1. half-Heusler TiPtGe [F-43m], temperature: 300, doping: 20: scattering in proportion to the density of states in r2SCAN with spin-orbit coupling thermopower at room temperature for electron doping of 10²⁰ cm⁻³ in the DOS scattering model -109 μV K⁻¹, thermopower at p = 10²⁰ cm⁻³ and T = 300 K with a scattering rate proportional to the density of states 150 μV K⁻¹